amorphous InGaZnO4 (cooled at 3 K/ps), In atom (neighbours O at 2.11, 2.14, 2.16, 2.23, 2.24 and 2.42 Å; nearest metal In at 3.13 Å; 4.88 Å from the defect) at an O vacancy (charge +1; the missing O was bonded to 2 In and 1 Ga; nearest metals In at 2.0 Å, Ga at 2.0 Å, In at 2.1 Å, Ga at 3.3 Å and Zn at 3.5 Å) / LAK on r²SCAN geometries (remark: not checked against measurements; a learned potential made the glass; it may ionize in a larger cell; the isotropic part lacks core polarization; this form is never the stable one in HSE06) / ¹¹⁵In hyperfine tensor average (A_xx + A_yy + A_zz)/3: 53.5 MHz / ¹¹⁵In hyperfine interaction along the principal axis of weakest coupling: 53.1 MHz / A_mid(¹¹⁵In) (hyperfine principal value of intermediate magnitude): 53.3 MHz / largest-magnitude eigenvalue of the In-115 hyperfine matrix: 54.2 MHz